First-principles data

Q: What does r²SCAN give for Ge4Se2Sn3Te5 in Cm, #8?
A: The ΔEf is -0.2 eV per atom.

Q: What does PET-OMat-S (machine-learned potential) give for GeSi5W3 in Fmm2, #42?
A: The ΔEf is -0.2 eV per atom.

Q: What does LDA give for Hg2S3Sn4Te3 in Pm, #6 (remark: doubtful: it includes the strain energy of another functional's geometry)?
A: The ΔEf is -0.3 eV per atom.

Q: What does r²SCAN give for intermetallic Co5Ni2 in C2/m, #12?
A: The ΔEf is 0.0 eV per atom.

Q: What does PBEsol give for AgAu3Hg4S3Se in P1, #1?
A: The ΔEf is -0.1 eV per atom.

Task: estimate the PBEsol result for AsBa2La2Sb in Cmcm, #63 (remark: doubtful: it relaxed to a cell whose proportions differ from the given one's by over 8%).
Answer: ΔEf -0.9 eV per atom

Q: What does LDA give for indium niobium oxide (InNbO3) in R-3, #148 (remark: doubtful: it includes the strain energy of another functional's geometry)?
A: The ΔEf is -2.3 eV per atom.

Q: What does PBEsol give for AgCu5Zn4 in P4/mmm?
A: The ΔEf is -0.1 eV per atom.